DFT results

compound, system, theory, remark, result
hydroxylated α-quartz SiO2(0001) (9.7 geminal silanols/nm²), "etch step (*O)2SiF2 + H2(g) → (*O)SiHF2 + *OH (H2 breaking the Si-O back bond), 1.44 nm² surface cell", HSE06-D3(BJ)//r2SCAN+rVV10 with a ωB97M-V cluster correction, r2SCAN+rVV10 missed its lab check on barriers; a higher saddle may lie on the way; a lower path may exist, barrier height ΔE‡ above the adsorbed pre-reaction complex 2.65 eV; energy of the transition state with respect to the infinitely separated reactants 2.56 eV; reverse barrier height 1.56 eV
hydrogen-terminated silicon (110) with one Si-H bond per top-layer atom, "etch step (*Si)(*SiH)2SiH + H2O(g) + H2O(g) → (*Si)(*SiH)SiH(OH) + *SiH2 + H2O(g) (H2O breaking the Si-Si chain bond, with a second H2O as the proton's relay), 1.25 nm² surface cell", r2SCAN+rVV10, this method missed its lab check on barriers; a lower path may exist, barrier height ΔE‡ above the adsorbed pre-reaction complex 1.92 eV; energy of the transition state with respect to the infinitely separated reactants 1.40 eV; E(TS) − E(adsorbed products) 1.53 eV
H-terminated Si0.5Ge0.5(001)-(2×1) apart from the reaction site, "reaction SiHCl3(g) → SiHCl2* + Cl* (dissociative adsorption) at the two atoms of one dimer (bare Si and bare Si), 2.46 nm² surface cell", rev-vdW-DF2//r2SCAN+rVV10, r2SCAN+rVV10 missed its lab check on barriers; one random arrangement of the alloy, "ΔE‡ (from the adsorbed state) 0.28 eV; E_TS − E(separated reactants) -0.12 eV; activation energy of the reverse reaction 2.10 eV; overall reaction barrier, maximum energy rise from any state to a subsequent state 0.28 eV"
"GaN(0001)-2x2 (N adatoms, otherwise H-covered)", "reaction C2H5* + H* → C2H6(g) (recombinative desorption) at an adatom and the nearest rest atom (N-C2H5 and Ga-H), 1.05 nm² surface cell", RPBE//r2SCAN+rVV10, r2SCAN+rVV10 missed its lab check on barriers; the reference surface relaxed to a lower form, E_a 3.59 eV; reverse activation barrier measured from the adsorbed final state 1.92 eV